Simulation summary

In6MoO12 (space group R-3), Mo on the In site (MoIn), growth conditions giving the lowest defect formation energy by r2SCAN with HSE06 band edges => formation energy in the +3 charge state with the Fermi level at the valence band maximum -8.48 eV, formation energy in the +2 charge state with the Fermi level at the valence band maximum -5.67 eV, formation energy in the +1 charge state with the Fermi level at the valence band maximum -2.47 eV, formation energy in the 0 charge state with the Fermi level at the valence band maximum 0.75 eV, formation energy in the -1 charge state with the Fermi level at the valence band maximum 5.17 eV
Bi3AsSe3(100) surface (space group P2_1/m), Se-terminated, with Bi beneath, from the bulk band edges by hybrid DFT (HSE06) => valence band maximum below the vacuum level 5.23 eV
Sr4PtO6(01-12) surface (space group R-3c), terminated by a half layer of Sr, with O beneath by DFT (r2SCAN) => surface energy per unit area 1.30 J m⁻²
iron ditelluride (FeTe2) (space group Pa-3), (110) face, terminated by a half layer of Te, with FeTe and Te beneath by DFT (r2SCAN) => work function Φ 4.99 eV
FeSn0.5Zr1.5 (space group I4/mcm), random mixed crystal by DFT (r2SCAN) (remark: The cell didn't keep the structure that is given, since it was strained by 8%, so its values are those of a distorted form) => formation energy per atom -0.09 eV per atom
U4Al7Si5(101) surface (space group I4/mmm), terminated by a half layer of Al2Si2, with U2Al beneath by DFT (r2SCAN) => surface energy per unit area 1.36 J m⁻²
monoclinic CaGe2O5, substitutional Eu impurity at the Ca site (EuCa) by r2SCAN with HSE06 band edges => number of unpaired spins in charge state +1 6, number of unpaired spins in charge state 0 7
calcium selenogallate (CaGa2Se4) (space group I422), substitutional N impurity at the Se site (NSe) by r2SCAN+rVV10 with HSE06 band edges => luminescence band width at room temperature for capture of an electron by the defect with charge 0 0.41 eV
rock salt yttrium(III) nitride(110) surface, terminated by a half layer of YN, with YN beneath by DFT (r2SCAN) => Δz of surface Y (positive away from the slab center) -0.21 Å, Δz of surface N (positive away from the slab center) -0.25 Å
diantimony triselenide (Sb2Se3) (space group C2/m), Se-site vacancy (VSe), 4i position, fractional coordinates 0.12, 0, 0.96 by r2SCAN+rVV10 with HSE06 band edges (remark: further charges may be stable) => zero-phonon line (ZPL) for electron capture at q = +1 0.50 eV, relaxation energy for electron capture in charge state +1 0.29 eV, mean phonon energy of the q → q − 1 electron-capture transition with q = +1 13 meV, HR factor S, lower limit (e⁻ capture, charge state +1) 22.2, classical ΔEb for nonradiative electron capture at charge +1 0.04 eV
CuGePS (space group R3m), Mg on Cu's site, in the growth that favours it most by r2SCAN with HSE06 band edges => formation energy in the +1 charge state with the Fermi level at the valence band maximum 0.66 eV, formation energy in the 0 charge state with the Fermi level at the valence band maximum 1.28 eV
CaGe4O9 (space group C2), interstitial O (O_{i}), growth conditions giving the lowest defect formation energy by r2SCAN with HSE06 band edges => E_form (EF at midgap) 2.67 eV